DFT results

At the HSE06 level, MnAs2 in Pnnm shows a total magnetic moment per atom of 1.53 μ_B/atom.
According to r2SCAN, BaIrGeO6 in P312 (remark: not the ground state) has a total magnetic moment per atom of 0.33 μ_B/atom.
At the PBEsol+SOC level, La2Rh4CoNiB2 in I4/mmm shows a total magnetic moment per atom of 0.05 μ_B/atom.
At the r2SCAN+rVV10 level, FrMnBr3 in P63/mmc (remark: not the ground state) shows a total magnetic moment per atom of 1.00 μ_B/atom.
According to PBEsol, EuLa2O4I in P4/mmm has a total magnetic moment per atom of 0.75 μ_B/atom.
At the r2SCAN level, PtNO2F6 in Cmmm (at 3 GPa) shows a total magnetic moment per atom of 0.10 μ_B/atom.
At the r2SCAN level, Ta10CoIr in C2/m shows a total magnetic moment per atom of 0.07 μ_B/atom.
According to BEEF-vdW, Co2NiAl in P4/mmm has a total magnetic moment per atom of 0.73 μ_B/atom.
At the rVV10 level, NiPSe3 in C2/m (+2.4% biaxial strain in the (001) plane) (remark: not the ground state) shows a total magnetic moment per atom of 0.34 μ_B/atom.
According to r2SCAN+rVV10, ZnRhF6 in R-3 (+2.4% biaxial strain in the (0001) plane) has a total magnetic moment per atom of 0.12 μ_B/atom.
According to optPBE-vdW, YCoSi in P4/nmm has a total magnetic moment per atom of 0.08 μ_B/atom.
At the PBEsol level, NbNiSi2 in P4/nmm shows a total magnetic moment per atom of 0.04 μ_B/atom.
At the LDA level, Ca2MnO3 in P-3m1 shows a total magnetic moment per atom of 0.83 μ_B/atom.
At the r2SCAN level, MnCd3O4 in Pmmm shows a total magnetic moment per atom of 0.00 μ_B/atom.
According to PBEsol, inverse Heusler Ti2CoAl has a total magnetic moment per atom of 0.50 μ_B/atom.
At the rVV10 level, VWS3Se in P3m1 (on the lattice of TaWS3Se) shows a total magnetic moment per atom of 0.15 μ_B/atom.